Calculated properties

Within r²SCAN ΔSCF on r²SCAN+rVV10 geometries, a surface Al atom (bonded to 3 N, and to Cl of the adsorbate; 1.8 Å below the adsorbate-free surface's top heavy atom) beside intact adsorbed SiMe3Cl on AlN(0001) surface with three F atoms per four surface Al atoms (coverage 1.00 per nm²) (remark: its lab check passed, but had no case like this; the slab has an unscreened polarization field; the slab's own field lowers the top's lines by roughly 0.55 eV against the substrate's; at best metastable, as a reacted form is lower; a bond of the surface opens) is found to have a core-level Al 2p3/2 binding-energy shift (relative to the substrate's own line) of 0.48 eV and an initial-state part of the Al 2p3/2 shift (relative to the substrate's own line) of 0.40 eV.
An Al atom (in a molecule with no bond to the surface; bonded to 3 C) of intact adsorbed Al2Me6 on hydroxyl-covered (0001) face of alpha-Al$_2$O$_3$ bearing 15.3 bridged OH groups per square nanometre (coverage 0.73 per nm²) was studied in HSE06 ΔSCF on r²SCAN+rVV10 geometries (remark: its lab check passed, but had no case like this; partly dissociated, with a bond stretched by over 18%), where its core-level Al 2p3/2 binding-energy shift (relative to the substrate's own line) equals -0.63 eV.
An Al atom (in AlClHO; bonded to O and Cl, and to 2 O of the surface) of the adsorbed product of the step O-AlCl2* + H2O → O-AlCl(OH)* + HCl (earlier: AlCl3 monomer binds at O-H and loses Cl as HCl) on hydroxylated (0001) surface of hexagonal La$_2$O$_3$ with 10.0 OH groups per nm² (coverage 0.83 per nm²) was studied in PBEsol ΔSCF on r²SCAN+rVV10 geometries (remark: not checked against measurements; one of several forms of this termination; the surface is metastable, as it has a lower form; the product may have lower forms; a little less sure, as it converged slowly), where its core-level Al 2p3/2 binding-energy shift (relative to Al bonded to 3 Cl in gaseous AlCl3) equals -5.11 eV.
Within r²SCAN ΔSCF on r²SCAN+rVV10 geometries, a surface Al atom (bonded to 6 Ru and 3 Al, and to C and 2 Co of the adsorbate; level with the adsorbate-free surface's top heavy atom) beside intact adsorbed dicobalt hexacarbonyl tert-butylacetylene on clean (110)-oriented RuAl surface (coverage 1.00 per nm²) (remark: its lab check passed, but had no case like this; partly dissociated, with a bond stretched by over 18%; at best metastable, as a reacted form is lower) is found to have a core-level Al 2p3/2 binding-energy shift (relative to the substrate's own line) of 0.49 eV, an initial-state part of the Al 2p3/2 shift (relative to the substrate's own line) of 0.46 eV and a final-state (screening) part of the Al 2p3/2 shift (relative to the substrate's own line) of 0.03 eV.
An Al atom (bonded to H and 2 C) of intact adsorbed AlHMe2 on pristine iridium (111) substrate (coverage 0.98 per nm²) was studied in RPBE ΔSCF on r²SCAN+rVV10 geometries (remark: not checked against measurements; at best metastable, as a reacted form is lower; a charge-transfer final state, so the main line may lie higher), where its core-level Al 2p3/2 binding-energy shift (relative to Al bonded to H and 2 C in gaseous AlHMe2, after adding the adsorbate-free surface's work function) equals -1.16 eV.
An Al atom (in C4H10Al; bonded to 2 C, and to N and Ti of the surface) of the adsorbed product of the step AlEt3 → AlEt2* + Et* on clean (100)-oriented TiN surface (coverage 0.86 per nm²) was studied in RPBE ΔSCF on r²SCAN+rVV10 geometries (remark: not checked against measurements; the product may have lower forms), where its core-level Al 2p3/2 binding-energy shift (relative to Al bonded to 3 C in gaseous AlEt3, after adding the adsorbate-free surface's work function) equals -3.73 eV.
An Al atom (bonded to 3 Cl, and to 2 N of the surface) of intact adsorbed AlCl3 on β-Si$_3$N$_4$(10$\bar{1}$0) (4.5 NH$_2$/nm², 4.5 NH/nm²) (coverage 0.76 per nm²) was studied in PBEsol ΔSCF on r²SCAN+rVV10 geometries (remark: not checked against measurements), where its core-level Al 2p3/2 binding-energy shift (relative to Al bonded to 3 Cl in gaseous AlCl3) equals -3.87 eV.
An Al atom (in C4H10AlO; bonded to O and C, and to 2 O of the surface) of the adsorbed product of the step O-H* + AlMe2(OiPr) → O-AlMe(OiPr)* + CH4 on amorphous HfO$_2$ with 6.7 OH groups/nm² (coverage 0.84 per nm²) was studied in HSE06 ΔSCF on r²SCAN+rVV10 geometries (remark: not checked against measurements; one small patch, and a learned potential made the glass; the product may have lower forms), where its core-level Al 2p3/2 binding-energy shift (relative to Al bonded to O and 2 C in gaseous AlMe2(OiPr)) equals -1.50 eV.
An Al atom (in C2H6Al; bonded to 2 C, and to Si of the surface) of the adsorbed product of the step Si-H* + AlMe3 → Si-AlMe2* + CH4 on Si$_{0.5}$Ge$_{0.5}$(100)-(2×1) slab whose dimer atoms each carry one H (coverage 0.82 per nm²) was studied in HSE06 ΔSCF on r²SCAN+rVV10 geometries (remark: not checked against measurements; one random arrangement of the alloy; the product may have lower forms), where its core-level Al 2p3/2 binding-energy shift (relative to Al bonded to 3 C in gaseous AlMe3) equals -1.31 eV.
Within PBEsol ΔSCF on r²SCAN+rVV10 geometries, an Al atom (in C2H6Al; bonded to 2 C, and to Al of the surface) of the adsorbed product of the step AlMe3 → AlMe2* + Me* on pristine aluminum (111) substrate (coverage 0.91 per nm²) (remark: not checked against measurements; the product may have lower forms) is found to have a core-level Al 2p3/2 binding-energy shift (relative to Al bonded to 3 C in gaseous AlMe3, after adding the adsorbate-free surface's work function) of -2.66 eV.
Within RPBE ΔSCF on r²SCAN+rVV10 geometries, an Al atom (bonded to N, and to 3 Ru of the surface) of intact adsorbed AlH3(NMe3) on pristine ruthenium (0001) substrate (coverage 0.99 per nm²) (remark: not checked against measurements) is found to have a core-level Al 2p3/2 binding-energy shift (relative to Al bonded to 3 H and N in gaseous AlH3(NMe3), after adding the adsorbate-free surface's work function) of -0.30 eV.